First-principles data

r2SCAN+U predicts that BiMn₂O₈Pt [Cmmm] has an optical absorption per unit volume of a small spherical particle in water between 400 and 700 nm of 9.4 μm²/μm³ and an optical absorption per unit volume of a small spherical particle in water between 700 and 1350 nm of 6.6 μm²/μm³.